DFT results

MS2 gives monoclinic SnLiBr3(010) (P2_1/m, no. 11) (film 6.5 angstroms in thickness) (remark: doubtful: it includes the strain energy of another functional's geometry) a surface energy of 0.18 J/m2. vdW-DF-C09 gives trigonal AlWV(11-20) (P3m1, no. 156) (film 8.7 angstroms in thickness) a density of states within about 0.2 eV of the Fermi level of 0.946 states/eV per atom.